Computed values

individual Pb atom on the (110) surface of Nb
functional: r2SCAN+rVV10
adatom–Nb bond length (shortest) at the lowest-barrier diffusion transition state: 2.92 Å
height above the topmost atom of the clean surface at the saddle point of the lowest-barrier hop: 2.44 Å
Bader charge at the transition state of the lowest-barrier hop: -0.18 e
unsigned Hirshfeld spin moment of the adatom in the transition state for the easiest hop: 0.00 μ_B